Task: estimate the r2SCAN+U+rVV10 result for CrTl4Br7 [C2/m].
Answer: average Tl Bader charge 0.69 e, average Cr Bader charge 1.45 e and average Br Bader charge -0.60 e

Task: estimate the r2SCAN result for LiCmMo2O8 [I-4].
Answer: average Li Bader charge 0.94 e, average Bader charge of Cm 2.26 e, average Mo Bader charge 2.76 e and average O Bader charge -1.09 e

Task: estimate the r2SCAN+rVV10 result for Ti3LiS6 [P-3m1].
Answer: imaginary part of the interband dielectric function at 0.5 eV 2.4, imaginary part of the interband dielectric function at 0.75 eV 2.5, imaginary part of the interband dielectric function at 1 eV 3.0, imaginary part of the interband dielectric function at 1.25 eV 8.8, imaginary part of the interband dielectric function at 1.5 eV 8.8 and imaginary part of the interband dielectric function at 2 eV 15

Q: What does r2SCAN give for ZnCoFe14 [Cmmm]?
A: The average Bader volume of Fe is 11.7 Å3, the average Bader volume of Co is 12.2 Å3 and the average Bader volume of Zn is 12.0 Å3.